Computed values

perovskite LaLuO3, (001) film at -1% biaxial strain, space group P21/m, pseudocubic axes a ≤ b | DFT (PBEsol) (remark: the same calculation in r2SCAN+rVV10 missed its lab check; r2SCAN+rVV10 missed a lab check of how strain shifts anatase's soft mode) | soft-mode frequency along the a axis: 130 cm^-1 | soft-mode frequency ωs in the b direction: 88 cm^-1 | soft phonon frequency for polarization along c: 130 cm^-1 | fraction of the a-axis ionic permittivity due to the soft mode: 0.20 | fractional soft-mode contribution to ε_ion along b: 0.37 | fraction of the c-axis ionic permittivity due to the soft mode: 0.18
a (110) superlattice of rock-salt MgO and BeO, 5 and 1 cation planes in turn, stress-free, space group Pm, pseudocubic axes a ≤ b | r²SCAN+rVV10 (remark: this method missed its lab check) | soft-mode frequency along the a axis: 393 cm^-1 | soft-mode frequency ωs in the b direction: 393 cm^-1 | soft phonon frequency for polarization along c: 376 cm^-1 | fraction of the a-axis ionic permittivity due to the soft mode: 0.15 | fractional soft-mode contribution to ε_ion along b: 0.15 | fraction of the c-axis ionic permittivity due to the soft mode: 0.46
rutile TiO₂–ZrO₂ with (001) superlattice ordering, unstressed stack of alternating 3- and 3-cation-plane slabs, Amm2 space group, ideal rutile coordinate system with b ≥ a | DFT-LDA (remark: the same calculation in r2SCAN+rVV10 missed its lab check; the cell is polar, so this may be a frozen ferroelectric's response; undoped rutile TiO2 comes out much too soft) | soft-mode frequency along the a axis: 67 cm^-1 | soft-mode frequency ωs in the b direction: 67 cm^-1 | soft phonon frequency for polarization along c: 109 cm^-1 | fraction of the a-axis ionic permittivity due to the soft mode: 0.49 | fractional soft-mode contribution to ε_ion along b: 0.49 | fraction of the c-axis ionic permittivity due to the soft mode: 0.19
rutile TiO₂–SnO₂ with (001) superlattice ordering, 3 and 1 cation planes in turn, stress-free, space group Imma, the ideal rutile cell's axes a ≤ b | r²SCAN+rVV10 (remark: this method missed its lab check; undoped rutile TiO2 comes out much too soft) | soft-mode frequency along the a axis: 82 cm^-1 | soft-mode frequency ωs in the b direction: 82 cm^-1 | soft phonon frequency for polarization along c: 79 cm^-1 | fraction of the a-axis ionic permittivity due to the soft mode: 0.68 | fractional soft-mode contribution to ε_ion along b: 0.68 | fraction of the c-axis ionic permittivity due to the soft mode: 0.77
RP-type layered perovskite Ba₃Ti₂O₇, stress-free, space group Fmm2, the ideal Ruddlesden-Popper cell's axes a ≤ b | DFT (PBEsol) (remark: the same calculation in r2SCAN+rVV10 missed its lab check; functionals disagree on how polar it is; the cell is polar, so this may be a frozen ferroelectric's response) | soft-mode frequency along the a axis: 146 cm^-1 | soft-mode frequency ωs in the b direction: 146 cm^-1 | soft phonon frequency for polarization along c: 136 cm^-1 | fraction of the a-axis ionic permittivity due to the soft mode: 0.52 | fractional soft-mode contribution to ε_ion along b: 0.52 | fraction of the c-axis ionic permittivity due to the soft mode: 0.10
GdAlO₃ with the perovskite structure, relaxed to zero stress, Pnma symmetry, referred to the pseudocubic cell with a ≤ b ≤ c | DFT-LDA (remark: the same calculation in r2SCAN+rVV10 missed its lab check) | soft-mode frequency along the a axis: 218 cm^-1 | soft-mode frequency ωs in the b direction: 220 cm^-1 | soft phonon frequency for polarization along c: 220 cm^-1 | fraction of the a-axis ionic permittivity due to the soft mode: 0.62 | fractional soft-mode contribution to ε_ion along b: 0.31 | fraction of the c-axis ionic permittivity due to the soft mode: 0.31
Hf-substituted perovskite SrTiO₃ (1 Hf on Ti sites per 4 formula units), biaxially strained (110) film, ε = +2%, space group P1, pseudo-cubic frame with a ≤ b | DFT (PBEsol) (remark: the same calculation in r2SCAN+rVV10 missed its lab check; for one orientation of the dopants; the cell is polar, so this may be a frozen ferroelectric's response; r2SCAN+rVV10 missed a lab check of how strain shifts anatase's soft mode; omits the quantum motion that keeps real SrTiO3 non-polar) | soft-mode frequency along the a axis: 38 cm^-1 | soft-mode frequency ωs in the b direction: 154 cm^-1 | soft phonon frequency for polarization along c: 56 cm^-1 | fraction of the a-axis ionic permittivity due to the soft mode: 0.32 | fractional soft-mode contribution to ε_ion along b: 0.11 | fraction of the c-axis ionic permittivity due to the soft mode: 0.12
SnO₂ with a rutile-type crystal structure, stress-free, space group P42/mnm, the ideal rutile cell's axes a ≤ b | DFT-LDA (remark: the same calculation in r2SCAN+rVV10 missed its lab check) | soft-mode frequency along the a axis: 224 cm^-1 | soft-mode frequency ωs in the b direction: 224 cm^-1 | soft phonon frequency for polarization along c: 461 cm^-1 | fraction of the a-axis ionic permittivity due to the soft mode: 0.68 | fractional soft-mode contribution to ε_ion along b: 0.68 | fraction of the c-axis ionic permittivity due to the soft mode: 1
CaHfO₃ with the perovskite structure, relaxed to zero stress, Pnma symmetry, referred to the pseudocubic cell with a ≤ b ≤ c | DFT (PBEsol) (remark: the same calculation in r2SCAN+rVV10 missed its lab check) | soft-mode frequency along the a axis: 84 cm^-1 | soft-mode frequency ωs in the b direction: 181 cm^-1 | soft phonon frequency for polarization along c: 181 cm^-1 | fraction of the a-axis ionic permittivity due to the soft mode: 0.28 | fractional soft-mode contribution to ε_ion along b: 0.27 | fraction of the c-axis ionic permittivity due to the soft mode: 0.27
rutile TiO2 with 2 Y for Ti and 2 F for O in 8 formula units, lowest arrangement found, stress-free, space group P1, the ideal rutile cell's axes a ≤ b | DFT (PBEsol) (remark: the same calculation in r2SCAN+rVV10 missed its lab check; the rutile cell is partly reconstructed; undoped rutile TiO2 comes out much too soft) | soft-mode frequency along the a axis: 205 cm^-1 | soft-mode frequency ωs in the b direction: 205 cm^-1 | soft phonon frequency for polarization along c: 144 cm^-1 | fraction of the a-axis ionic permittivity due to the soft mode: 0.10 | fractional soft-mode contribution to ε_ion along b: 0.13 | fraction of the c-axis ionic permittivity due to the soft mode: 0.29
rutile TiO₂–SnO₂ with (100) superlattice ordering, (m, n) = (3, 3) cation planes, stress σ = 0, SG P2, ideal rutile basis | DFT-LDA (remark: the same calculation in r2SCAN+rVV10 missed its lab check; the cell is polar, so this may be a frozen ferroelectric's response; undoped rutile TiO2 comes out much too soft) | soft-mode frequency along the a axis: 239 cm^-1 | soft-mode frequency ωs in the b direction: 208 cm^-1 | soft phonon frequency for polarization along c: 89 cm^-1 | fraction of the a-axis ionic permittivity due to the soft mode: 0.56 | fractional soft-mode contribution to ε_ion along b: 0.75 | fraction of the c-axis ionic permittivity due to the soft mode: 0.16
TiO₂ with a rutile-type crystal structure, (101) film strained 50% of the way to the lattice of RhO2, space group P21/c, the ideal rutile cell's axes | r²SCAN+rVV10 (remark: this method missed its lab check; r2SCAN+rVV10 missed a lab check of how strain shifts anatase's soft mode; undoped rutile TiO2 comes out much too soft) | soft-mode frequency along the a axis: 114 cm^-1 | soft-mode frequency ωs in the b direction: 130 cm^-1 | soft phonon frequency for polarization along c: 114 cm^-1 | fraction of the a-axis ionic permittivity due to the soft mode: 0.63 | fractional soft-mode contribution to ε_ion along b: 0.96 | fraction of the c-axis ionic permittivity due to the soft mode: 0.48
germanium-alloyed rutile TiO₂ containing 1 Ge in place of Ti per 8 formula units, -2% biaxially strained (001) layer, C2/m symmetry, axes in the ideal rutile setting, a ≤ b | r²SCAN+rVV10 (remark: this method missed its lab check; r2SCAN+rVV10 missed a lab check of how strain shifts anatase's soft mode; undoped rutile TiO2 comes out much too soft) | soft-mode frequency along the a axis: 90 cm^-1 | soft-mode frequency ωs in the b direction: 90 cm^-1 | soft phonon frequency for polarization along c: 113 cm^-1 | fraction of the a-axis ionic permittivity due to the soft mode: 0.10 | fractional soft-mode contribution to ε_ion along b: 0.10 | fraction of the c-axis ionic permittivity due to the soft mode: 0.29
perovskite CaTiO3, (001) film at +1% biaxial strain, space group P1, pseudocubic axes a ≤ b | r²SCAN+rVV10 (remark: this method missed its lab check; functionals disagree on how polar it is; the cell is polar, so this may be a frozen ferroelectric's response; r2SCAN+rVV10 missed a lab check of how strain shifts anatase's soft mode) | soft-mode frequency along the a axis: 72 cm^-1 | soft-mode frequency ωs in the b direction: 72 cm^-1 | soft phonon frequency for polarization along c: 119 cm^-1 | fraction of the a-axis ionic permittivity due to the soft mode: 0.56 | fractional soft-mode contribution to ε_ion along b: 0.73 | fraction of the c-axis ionic permittivity due to the soft mode: 0.50
anatase TiO₂ with scandium replacing 3 of the titanium atoms and 1 scandium interstitial in every 12 formula units, most stable configuration found, fully relaxed cell, P1 symmetry, ideal anatase axes with a ≤ b | r²SCAN+rVV10 (remark: this method missed its lab check; the cell is polar, so this may be a frozen ferroelectric's response) | soft-mode frequency along the a axis: 129 cm^-1 | soft-mode frequency ωs in the b direction: 72 cm^-1 | soft phonon frequency for polarization along c: 376 cm^-1 | fraction of the a-axis ionic permittivity due to the soft mode: 0.13 | fractional soft-mode contribution to ε_ion along b: 0.43 | fraction of the c-axis ionic permittivity due to the soft mode: 0.17
Be-doped rock-salt MgO (2 Be replacing Mg in 16 formula units), epitaxial (111) film, in-plane biaxial strain of -1%, single quasirandom supercell with P1 symmetry, a ≤ b ≤ c in pseudocubic notation | DFT-LDA (remark: the same calculation in r2SCAN+rVV10 missed its lab check; r2SCAN+rVV10 missed a lab check of how strain shifts anatase's soft mode) | soft-mode frequency along the a axis: 477 cm^-1 | soft-mode frequency ωs in the b direction: 477 cm^-1 | soft phonon frequency for polarization along c: 395 cm^-1 | fraction of the a-axis ionic permittivity due to the soft mode: 0.12 | fractional soft-mode contribution to ε_ion along b: 0.11 | fraction of the c-axis ionic permittivity due to the soft mode: 0.35